Simulation summary

trigonal GaInScN3 [P3m1, #156] | MACE-MPA-0 (machine-learned potential) | bulk modulus B: 187 GPa
IrPdGe2 [Pmc21] | PET-OMat-S (machine-learned potential) | bulk modulus B: 147 GPa
BaSrH3NO6 [P-6] | MACE-MPA-0 (machine-learned potential) | bulk modulus B: 48 GPa
orthorhombic In2AgCuS4 [Ama2, #40] | SevenNet-0+D3(BJ) (machine-learned potential) | bulk modulus B: 58 GPa